DFT results

ScAlN2 [Pmmn] | DFT (PBE) (remark: doubtful) | mean electronic dielectric constant ε∞: 7.941
BaSrZr2O6 [I-42m, No. 121] | DFT (PBE) | mean electronic dielectric constant ε∞: 4.750 | directionally averaged long-wavelength refractive index: 2.179 | linear birefringence (e-ray index minus o-ray index): 0.024